Computed values

With transition-state theory with Eckart tunneling on ωB97M-V//ωB97X-D3(BJ), we obtain for Co(CH2CHCH2)(CO)2 + H2 → CoH2(CH2CHCH2)(CO)2 (gas phase, oxidative addition) (remark: this method missed its lab check on rates; may be far slower at low pressure) a log₁₀ of the second-order rate constant (cm³ molecule⁻¹ s⁻¹) in the infinite-pressure limit at 100 °C of -16.3, a log₁₀ of the second-order rate constant (cm³ molecule⁻¹ s⁻¹) in the infinite-pressure limit at 200 °C of -15.4, a log₁₀ of the second-order rate constant (cm³ molecule⁻¹ s⁻¹) in the infinite-pressure limit at 300 °C of -14.8 and a log₁₀ of the second-order rate constant (cm³ molecule⁻¹ s⁻¹) in the infinite-pressure limit at 400 °C of -14.4.